First-principles data

Crystal & Symmetry & Case & Method & Remark & Y 3d core-level shift relative to the same site in the perfect crystal [eV] & ΔE$_{B}$(Y 3d) relative to the perfect-crystal Y site average [eV] & Initial-state Y 3d binding-energy shift with respect to the corresponding site in the pristine crystal [eV] & Final-state contribution to the Y 3d core-level shift relative to the same site in the perfect crystal [eV] \\
\hline
cubic yttrium oxide & Ia-3, #206 & Al$_{\mathrm{Y}}$-O$_{\mathrm{i}}$ complex, charge +2, on the Y site with 6 O at 2.25 to 2.33 Å, atom: Y with 6 O at 2.19 to 2.69 Å, 3.6 Å from the defect & r2SCAN ΔSCF & such values missed their lab check, which had only other elements & 0.88 & 0.86 & 0.89 & -0.01 \\